Calculated properties

hexagonal NbB2 / r²SCAN (remark: not checked against measurements) / total Fermi surface area, summed over both spins: 50.7 Å⁻² / ⟨vF⟩: 9.25 ×10⁵ m/s / g(EF), electronic density of states per atom at the Fermi level: 0.332 states/(eV atom)
Nb3Be2 (P4/mbm) / GGA-PBEsol (remark: not checked against measurements) / total Fermi surface area, summed over both spins: 33.0 Å⁻² / ⟨vF⟩: 3.69 ×10⁵ m/s / g(EF), electronic density of states per atom at the Fermi level: 0.879 states/(eV atom)
hcp Ca / LAK (remark: not checked against measurements) / total Fermi surface area, summed over both spins: 19.5 Å⁻² / ⟨vF⟩: 5.38 ×10⁵ m/s / g(EF), electronic density of states per atom at the Fermi level: 1.17 states/(eV atom)
L12 MgAg3 / r²SCAN (remark: not checked against measurements) / total Fermi surface area, summed over both spins: 35.6 Å⁻² / ⟨vF⟩: 14.1 ×10⁵ m/s / g(EF), electronic density of states per atom at the Fermi level: 0.277 states/(eV atom)
TiRh3 (Pm-3m) / LAK (remark: not checked against measurements) / total Fermi surface area, summed over both spins: 42.1 Å⁻² / ⟨vF⟩: 5.72 ×10⁵ m/s / g(EF), electronic density of states per atom at the Fermi level: 0.756 states/(eV atom)
CrB-type CaSi (Cmcm) / LAK (remark: not checked against measurements) / total Fermi surface area, summed over both spins: 8.62 Å⁻² / ⟨vF⟩: 4.61 ×10⁵ m/s / g(EF), electronic density of states per atom at the Fermi level: 0.316 states/(eV atom)
A15 Nb3Al (Pm-3n) / r2SCAN + spin-orbit coupling (remark: not checked against measurements; the lattice has imaginary phonons at 295 K in one or more functionals) / total Fermi surface area, summed over both spins: 37.9 Å⁻² / ⟨vF⟩: 2.93 ×10⁵ m/s / g(EF), electronic density of states per atom at the Fermi level: 1.66 states/(eV atom)
β-MgPd3 / GGA-PBEsol (remark: not checked against measurements) / total Fermi surface area, summed over both spins: 40.5 Å⁻² / ⟨vF⟩: 5.55 ×10⁵ m/s / g(EF), electronic density of states per atom at the Fermi level: 1.05 states/(eV atom)
tetragonal V3B2 (P4/mbm) / TASK (remark: not checked against measurements) / total Fermi surface area, summed over both spins: 22.0 Å⁻² / ⟨vF⟩: 4.91 ×10⁵ m/s / g(EF), electronic density of states per atom at the Fermi level: 0.291 states/(eV atom)
Ir2P (Fm-3m) / TASK (remark: not checked against measurements; the lattice has imaginary phonons at 295 K in one or more functionals) / total Fermi surface area, summed over both spins: 33.4 Å⁻² / ⟨vF⟩: 12.5 ×10⁵ m/s / g(EF), electronic density of states per atom at the Fermi level: 0.238 states/(eV atom)
hexagonal SrNi2Ge (P6_3/mmc) / TASK (remark: not checked against measurements) / total Fermi surface area, summed over both spins: 28.3 Å⁻² / ⟨vF⟩: 6.73 ×10⁵ m/s / g(EF), electronic density of states per atom at the Fermi level: 0.511 states/(eV atom)
gamma-TiCu / TASK (remark: not checked against measurements) / total Fermi surface area, summed over both spins: 26.2 Å⁻² / ⟨vF⟩: 4.55 ×10⁵ m/s / g(EF), electronic density of states per atom at the Fermi level: 0.542 states/(eV atom)
CrB-type YSi (Cmcm) / LAK (remark: not checked against measurements) / total Fermi surface area, summed over both spins: 17.1 Å⁻² / ⟨vF⟩: 5.40 ×10⁵ m/s / g(EF), electronic density of states per atom at the Fermi level: 0.453 states/(eV atom)
D019 MoIr3 / TASK (remark: not checked against measurements) / total Fermi surface area, summed over both spins: 33.8 Å⁻² / ⟨vF⟩: 6.07 ×10⁵ m/s / g(EF), electronic density of states per atom at the Fermi level: 0.551 states/(eV atom)
trigonal Pd2In3 (P-3m1) / GGA-PBEsol (remark: not checked against measurements) / total Fermi surface area, summed over both spins: 21.0 Å⁻² / ⟨vF⟩: 9.59 ×10⁵ m/s / g(EF), electronic density of states per atom at the Fermi level: 0.283 states/(eV atom)
L12 Al3Sc (Pm-3m) / r²SCAN (remark: not checked against measurements) / total Fermi surface area, summed over both spins: 23.2 Å⁻² / ⟨vF⟩: 9.47 ×10⁵ m/s / g(EF), electronic density of states per atom at the Fermi level: 0.291 states/(eV atom)
rock-salt TiC (Fm-3m) / HSE (remark: not checked against measurements) / total Fermi surface area, summed over both spins: 12.9 Å⁻² / ⟨vF⟩: 8.83 ×10⁵ m/s / g(EF), electronic density of states per atom at the Fermi level: 0.0945 states/(eV atom)
CuAu-type MgIn / r2SCAN + spin-orbit coupling (remark: not checked against measurements) / total Fermi surface area, summed over both spins: 37.3 Å⁻² / ⟨vF⟩: 15.1 ×10⁵ m/s / g(EF), electronic density of states per atom at the Fermi level: 0.365 states/(eV atom)
211 MAX phase V2AlC / RPBE (remark: not checked against measurements) / total Fermi surface area, summed over both spins: 24.6 Å⁻² / ⟨vF⟩: 3.69 ×10⁵ m/s / g(EF), electronic density of states per atom at the Fermi level: 0.641 states/(eV atom)
tetragonal CaCu2Si2 (I4/mmm) / LAK (remark: not checked against measurements) / total Fermi surface area, summed over both spins: 24.6 Å⁻² / ⟨vF⟩: 8.72 ×10⁵ m/s / g(EF), electronic density of states per atom at the Fermi level: 0.288 states/(eV atom)
monoclinic Al8Mo3 (C2/m) / LAK (remark: not checked against measurements; it has a gap in HSE06, so may be no metal) / total Fermi surface area, summed over both spins: 0.623 Å⁻² / ⟨vF⟩: 2.63 ×10⁵ m/s / g(EF), electronic density of states per atom at the Fermi level: 0.0296 states/(eV atom)
hexagonal Re2C (P6_3/mmc) / GGA-PBEsol (remark: not checked against measurements) / total Fermi surface area, summed over both spins: 28.4 Å⁻² / ⟨vF⟩: 8.35 ×10⁵ m/s / g(EF), electronic density of states per atom at the Fermi level: 0.241 states/(eV atom)
B2 PdBe (Pm-3m) / HSE (remark: not checked against measurements; the lattice has imaginary phonons at 295 K in one or more functionals) / total Fermi surface area, summed over both spins: 36.2 Å⁻² / ⟨vF⟩: 10.0 ×10⁵ m/s / g(EF), electronic density of states per atom at the Fermi level: 0.432 states/(eV atom)
hcp Zn (P63/mmc) / r2SCAN + spin-orbit coupling (remark: not checked against measurements) / total Fermi surface area, summed over both spins: 32.4 Å⁻² / ⟨vF⟩: 16.4 ×10⁵ m/s / g(EF), electronic density of states per atom at the Fermi level: 0.188 states/(eV atom)
cubic PdAl2 (Fm-3m) / HSE (remark: not checked against measurements) / total Fermi surface area, summed over both spins: 39.2 Å⁻² / ⟨vF⟩: 13.1 ×10⁵ m/s / g(EF), electronic density of states per atom at the Fermi level: 0.329 states/(eV atom)
B19 AuCd (Pmma) / r²SCAN (remark: not checked against measurements) / total Fermi surface area, summed over both spins: 32.9 Å⁻² / ⟨vF⟩: 15.1 ×10⁵ m/s / g(EF), electronic density of states per atom at the Fermi level: 0.258 states/(eV atom)
orthorhombic Mg2Cu (Fddd), axes labelled so that c > b > a / TASK (remark: not checked against measurements) / total Fermi surface area, summed over both spins: 18.9 Å⁻² / ⟨vF⟩: 9.67 ×10⁵ m/s / g(EF), electronic density of states per atom at the Fermi level: 0.237 states/(eV atom)
hexagonal LuPdIn (P-62m) / r2SCAN + spin-orbit coupling (remark: not checked against measurements) / total Fermi surface area, summed over both spins: 19.5 Å⁻² / ⟨vF⟩: 5.25 ×10⁵ m/s / g(EF), electronic density of states per atom at the Fermi level: 0.665 states/(eV atom)
B2 RuGa (Pm-3m) / HSE (remark: not checked against measurements; this method has a lower state, which isn't used) / total Fermi surface area, summed over both spins: 49.4 Å⁻² / ⟨vF⟩: 8.44 ×10⁵ m/s / g(EF), electronic density of states per atom at the Fermi level: 0.800 states/(eV atom)
NiAs-type NiBi (P6_3/mmc) / r²SCAN (remark: not checked against measurements) / total Fermi surface area, summed over both spins: 33.8 Å⁻² / ⟨vF⟩: 7.60 ×10⁵ m/s / g(EF), electronic density of states per atom at the Fermi level: 0.657 states/(eV atom)
tetragonal LuPd2Si2 (I4/mmm) / r2SCAN + spin-orbit coupling (remark: not checked against measurements) / total Fermi surface area, summed over both spins: 27.5 Å⁻² / ⟨vF⟩: 7.02 ×10⁵ m/s / g(EF), electronic density of states per atom at the Fermi level: 0.416 states/(eV atom)
CsCl-type PdAl / LAK (remark: not checked against measurements) / total Fermi surface area, summed over both spins: 37.7 Å⁻² / ⟨vF⟩: 11.4 ×10⁵ m/s / g(EF), electronic density of states per atom at the Fermi level: 0.295 states/(eV atom)